Calculations on the (11-20) surface of CaYSeS [R3m] (7.9 Å film) with r2SCAN yield a mean distance to the closest neighbouring atom of 2.737 Å, a separation of the film's two opposite outermost atomic planes of 6.334 Å and a shortest nearest-neighbor distance of 2.652 Å.

Calculations on the (010) surface of Mo2Co3Si4 [Imm2] (11.6 Å film) with r2SCAN yield a mean distance to the closest neighbouring atom of 2.292 Å, a separation of the film's two opposite outermost atomic planes of 9.690 Å and a shortest nearest-neighbor distance of 2.198 Å.

With r2SCAN, we obtain for Cu1 Ti3 (110) [P4/mmm] (thickness t = 4.0 Å) a mean distance to the closest neighbouring atom of 2.520 Å, a separation of the film's two opposite outermost atomic planes of 1.921 Å and a shortest nearest-neighbor distance of 2.472 Å.

Calculations on a nanosheet of Br2 Nb1 S2 [C2/m] (1L) with HSE06+D3 yield a mean distance to the closest neighbouring atom of 2.375 Å, a z_max − z_min of the atomic positions of 4.029 Å, an a-axis lattice constant of 6.597 Å and a cell parameter along the b axis of 11.28 Å.

With PBEsol, we obtain for the (010) surface of PbO2 [Pnnm] (12.5 Å film) a mean distance to the closest neighbouring atom of 2.152 Å, a separation of the film's two opposite outermost atomic planes of 12.18 Å and a shortest nearest-neighbor distance of 2.126 Å.

Calculations on Ag4 Ba1 Pd2 (100) [I4/mmm] (thickness t = 7.0 Å) with r2SCAN yield a mean distance to the closest neighbouring atom of 2.824 Å, a separation of the film's two opposite outermost atomic planes of 6.215 Å and a shortest nearest-neighbor distance of 2.745 Å.

With r2SCAN, we obtain for the (11-20) surface of PbSnTe2 [R-3m] (11.2 Å film) a mean distance to the closest neighbouring atom of 3.094 Å, a separation of the film's two opposite outermost atomic planes of 9.169 Å and a shortest nearest-neighbor distance of 3.016 Å.

With r2SCAN, we obtain for Ca2 Pd3 (100) [P4/mbm] (thickness t = 10.5 Å) a mean distance to the closest neighbouring atom of 2.759 Å, a separation of the film's two opposite outermost atomic planes of 9.279 Å and a shortest nearest-neighbor distance of 2.636 Å.

With PBEsol, we obtain for a (001) film of Ti3SiC (about 12 Å thick (on the ordered crystal's own axes), with Nb for the outermost Ti) a mean distance to the closest neighbouring atom of 2.180 Å, a z_max − z_min of the atomic positions of 10.62 Å and a distance from a substituted site to the nearest host atom in the film of 2.051 Å.

Calculations on a (100) film of CrP (about 9 Å thick, with Mo for the outermost Cr) with PBEsol yield a mean distance to the closest neighbouring atom of 2.300 Å, a z_max − z_min of the atomic positions of 8.016 Å and a distance from a substituted site to the nearest host atom in the film of 2.256 Å.

Calculations on a nanosheet of Se2 Te6 Ti1 Zr3 [P2/m] (2-layer) with r²SCAN+D3(BJ) yield a mean distance to the closest neighbouring atom of 2.762 Å, a z_max − z_min of the atomic positions of 10.40 Å and an avg. interlayer spacing of 6.665 Å.

With HSE06, we obtain for Mg1 Ni1 O3 (0001) [R3̄] (thickness t = 4.5 Å) a mean distance to the closest neighbouring atom of 1.852 Å, a separation of the film's two opposite outermost atomic planes of 2.992 Å and a shortest nearest-neighbor distance of 1.844 Å.